At the r²SCAN level, the barium zirconium niobium oxide BaZrNb2O8 (P-3m1) shows a shortest Nb–O bond length of 1.77 Å, a shortest Zr–O bond length of 2.08 Å and a shortest Ba–O bond length of 2.82 Å.

According to r²SCAN, calcium zinc oxysulfide (Cmc2_1) has a shortest Zn–O bond length of 1.91 Å, a shortest Ca–O bond length of 2.27 Å and a shortest Zn–S bond length of 2.38 Å.